Calculated properties

At the r2SCAN meta-GGA level, oxygen replacing silicon at the Shockley partial of 90° character in Si [Fd-3m, No. 227] (Burgers vector 1/6⟨112⟩, line along ⟨110⟩, glide plane (111), core structure: glide set, with the double-period reconstruction, one defect per 15.4 Å of line) (remark: this method missed its lab check) shows a binding energy to the dislocation (positive if they attract, Fermi level 0.07 eV above the valence band) of 2.07 eV and a binding energy to the dislocation (positive if they attract, Fermi level 0.59 eV above the valence band) of 2.03 eV.